Simulation summary

Within r2SCAN+rVV10, HfCl4 adsorbed on a full inhibitor layer of butanoic acid (bound by nPrCOOH → C4H7O* + O* + ½ H2; 4.0 per nm²), less one molecule per cell, on bare W(110) (1.48 nm² cell) is found to have a closest Cl···W contact, Cl of the molecule to W of the surface of 2.56 angstrom, a nearest-neighbour distance from the molecule's Hf to inhibitor O of 2.13 angstrom, a z-position of the precursor Hf relative to the top heavy atom of the undisturbed layer of -2.2 angstrom and a total Bader charge of the adsorbed molecule of -0.01 e.